Crystal	Space group	Case	Functional	Remark	Result
MnCoB2	Pmc21	(010) surface, 4.0 Å film	HSE06	-	largest local magnetic moment (spin contribution) 3.852 μB
AgBSe₂	I4̄2d, tetragonal	-	r2SCAN+D3(BJ)-ATM	-	electron effective mass m* 0.36 m_0
CoNiIn₁₂	I4/mmm, tetragonal	-	r²SCAN	doubtful: the k-mesh, or the interpolation on it, may be too coarse	⟨dNN⟩ 2.830 Å; a-axis lattice constant 6.341 Å; c 16.14 Å
Rh₅Zn₄Si(110) slab	P4/mmm, tetragonal	d_slab = 8.3 Å	PBEsol	-	specific surface energy 1.94 J m-2
RuCuAl₂	Fm3̄m, cubic	Ge substituting for Al, sublattice concentration 1/16	rev-vdW-DF2	-	energy of substitution 1.43 eV
Ti₂CoCu(110) slab	Fm3̄m, cubic	d_slab = 8.4 Å	PET-OMat-S (machine-learned potential)	-	specific surface energy 1.48 J m-2
W₂Mo₃(110) slab	I4/mmm, tetragonal	d_slab = 4.4 Å	r2SCAN+SOC	-	calculated band gap Eg 0.00 eV
CaZnSn	F-43m	(110) surface, 7.0 Å film	r²SCAN	-	IP 3.89 eV
Ba₃Au₈Sn₃	C2/m, monoclinic	Cu substituting for Au (8-fold site), 12.5% Cu substitution	r²SCAN	-	density of states within about 0.4 eV of the Fermi energy 0.402 states/eV per atom
InAl₅N₃As₃	Cm, monoclinic	neutral As vacancy (site 1 of 3), 36-atom simulation cell, with respect to the elemental phases	PBEsol	-	E_f 1.41 eV
wurtzite ZnSe	-	W substituting for Zn, sublattice concentration 1/18	r²SCAN	-	energy of substitution 5.00 eV
KOsF₆(112̄0) slab	R3̄, rhombohedral	d_slab = 7.5 Å	optPBE-vdW	-	E_vac − E_CBM 6.26 eV
Pd₄AuSn(100) slab	C2/m, monoclinic	d_slab = 16.7 Å	r²SCAN	-	workfunction 4.48 eV
La₄Y₄Bi₃Sb	I4mm, tetragonal	-	optB88-vdW	-	calculated band gap Eg 0.00 eV
SrHOI(010) slab	Pnma, orthorhombic	d_slab = 8.4 Å	HSE06	-	film thickness (nucleus to nucleus) 8.399 Å; minimum nearest-neighbour distance 0.955 Å
Ca2PtAu	P4/mmm	(110) surface, 7.4 Å film	r²SCAN	-	workfunction 3.08 eV
LaPdP(112̄0) slab	P6₃/mmc, hexagonal	d_slab = 4.2 Å	r²SCAN	-	⟨dNN⟩ 2.579 Å; film thickness (nucleus to nucleus) 2.102 Å; minimum nearest-neighbour distance 2.406 Å
V3CoGaSe8	R3m	neutral Se vacancy (next to 1 Ga and 3 V), 26-atom cell	PBEsol	-	density of states within about 0.4 eV of the Fermi energy 0.493 states/eV per atom; spin polarization near the Fermi level -7.58 %; total spin magnetic moment of the cell 5.592 μB; largest local magnetic moment (spin contribution) 1.311 μB
Bi₂Sb₂STe₅	P2/m, monoclinic	-	r2SCAN+D3(BJ)	-	mean atomic volume 32.4 A^3/atom
CaPS₃	R3̄, rhombohedral	atomically thin sheet, 2L	r2SCAN+D3(BJ)	-	E_vac − E_CBM 3.92 eV
InGaNSb(100) slab	Pmn2₁, orthorhombic	d_slab = 5.7 Å	r2SCAN+SOC	-	specific surface energy 0.50 J m-2
Zr₂Al₃	Fdd2, orthorhombic	-	PBEsol	-	density of states within about 0.4 eV of the Fermi energy 0.589 states/eV per atom
V3Co13	Amm2	neutral Co-on-V antisite (next to 10 Co and 2 V), 32-atom cell, V-rich	MACE-MPA-0 (machine-learned potential)	-	E_f 0.15 eV
La₂CoGe₂	C2/m, monoclinic	-	r²SCAN	-	average distance d_avg from Ge to the 2 nearest atoms 2.494 Å